DFT results

We ran PBEsol on a (210) slab of CrV (Pm-3m, no. 221) (spin-paired calculation) and found that its surface energy per unit area is 3.51 J/m^2.
We ran r²SCAN+rVV10 on BaLiP (P63/mmc, no. 194) and found that its E_form is -1.12 eV/atom.
We ran DD-RSH-CAM with spin-orbit coupling on Zr2TiO6 (Pbcn) and found that its calculated band gap is 6.09 eV.
We ran r2SCAN on Y24Al7OsO48 (Cm) (remark: the magnetic order is undecided) and found that its highest magnetic moment on any atom is 0.29 Bohr magnetons and its saturation magnetisation μ_0M_s is 0.01 T.
When Al4GaCu7 (P-1, no. 2) is calculated with r2SCAN, the mass per unit volume is 6.78 g/cm3, the energy above the convex hull of competing phases is 38 meV/atom, the E_coh is 3.88 eV/atom and the N(E_F) is 0.19 per eV per atom.
When Ni2Se (Cmcm, no. 63) is calculated with r²SCAN+rVV10, the cell volume per atom is 15.3 Å³/atom.
When interstitial Co (Co_i) in NiZr3As2 (Pnma, no. 62) is calculated with r2SCAN, the interstitial cobalt binding energy is -0.87 eV, the ΔV on adding one Co atom is 11.8 Å³ and the change in total magnetic moment of the cell on adding one Co atom is 0.00 Bohr magnetons.
We ran r2SCAN on AlPt6Ta (P4/mmm, no. 123) and found that its cell volume per atom is 15.2 Å³/atom.
When In2Rh2Ac (P4/nmm, no. 129) is calculated with r2SCAN, the equilibrium crystal shape (ECS) elongation is 1.03, the equilibrium morphology flatness is 1, the percentage of total facet area from the dominant form in the equilibrium morphology is 30 %, the ⟨γ⟩_Wulff is 1.08 J/m^2, the energy of formation of a 5 nm nanocrystal is -0.456 eV/atom and the sphericity (Wulff construction) is 0.97.
When a (10-12) slab of HgCa2N (P63/mmc, no. 194) is calculated with r2SCAN, the surface energy per unit area is 0.63 J/m^2.
We ran r2SCAN on a (131) slab of Ti5Ge (Cmmm, no. 65) and found that its WF is 4.17 eV.
Experimentally, CdBaSb2 (SrZnBi2 type, I4/mmm) has a density of 6.56 g/cm³ (single crystal, X-ray density, X-ray diffraction). We ran r²SCAN+rVV10 on CdBaSb2 (Pnma, no. 62) and found that its mass per unit volume is 6.36 g/cm3, its energy above the convex hull of competing phases is -10 meV/atom, its E_coh is 3.05 eV/atom and its N(E_F) is 0.03 per eV per atom.
When the (107) surface of Fe3Co4 (I4/mmm) is calculated with r2SCAN, the surface energy per unit area is 2.68 J/m^2.
When a (102) slab of AlCuZr4 (P4/mmm, no. 123) is calculated with r2SCAN, the surface energy per unit area is 1.85 J/m^2.
We ran r²SCAN+rVV10 on the (310) surface of Tl2HgSnTe4 (I-42m) and found that its surface energy per unit area is 0.38 J/m^2.
When HoTlIn (Cmmm) is calculated with r2SCAN, the shear modulus is 34 GPa and the modulus of elasticity is 86 GPa.